DFT results

Compound  Symmetry  Theory  Remark  Result
monoclinic Li1 Ni1 O2  C2/m  r²SCAN+rVV10  the magnetic order is undecided  maximum on-site magnetic moment 0.83 Bohr magnetons; J<sub>s</sub> 0.36 T; magnitude of the spin polarization at the Fermi level 100 %; lowest energy among non-FM spin configurations, referenced to FM 1 meV per magnetic atom
tetragonal Br3 Mo1 O1  P4<sub>2</sub>nm  r²SCAN+rVV10  -  volume 25 Å³/atom